PBEsol ΔSCF on r2SCAN+rVV10 geometries run on Si(100)-(2×1):Cl with Cl–Si–Si–Cl dimers, surface Si atom (bonded to 3 Si, and to C of the adsorbate; 1.9 Å below the adsorbate-free surface's top heavy atom) beside reacted AlEt3 (split into C4H10AlCl (with Cl from the slab, with no bond to the surface) and C2H5 (on Si)), adsorbed at a surface density of 0.85 × 10¹⁴ per cm² (remark: its lab check passed, but had no case like this; other products may be lower) finished: BE(Si 2p3/2) relative to E_vac of the surface prior to adsorption (single-line experimental calibration) = 104.97 eV, ΔE_B(Si 2p3/2) relative to the substrate line = -0.04 eV